DFT results

| Compound | Symmetry | System | Method | Remark | Magnetic moment [Bohr magnetons per atom] |
|---|---|---|---|---|---|
| Ba1 Gd1 O2 | C2/m, no. 12 | - | PBEsol | - | 1.72 |
| Ti5Co7 | P-3m1 | (10-10) surface, 4.1 Å film | r²SCAN | doubtful | 0.41 |
| neptunium monosulfide | Fm-3m, no. 225 | (110) face, 9.6 Å slab | PBEsol | - | 2.05 |
| Co1 Fe1 Mn1 Ni1 | I-4m2, no. 119 | (100) face, 3.5 Å slab | HSE06 | - | 2.50 |
| Ce4 Co1 La2 Sn2 | Amm2, no. 38 | - | AM05+SOC | doubtful | 0.22 |
| Co4 Ta1 Zr1 | F-43m, no. 216 | - | r²SCAN | - | 0.82 |
| Fe1 Mn1 Sn1 Ta1 | F-43m, no. 216 | (110) face, 6.4 Å slab | r²SCAN | - | 1.26 |
| C1 Na1 Np1 O5 | Pmn2_1, no. 31 | - | HISS | - | 0.25 |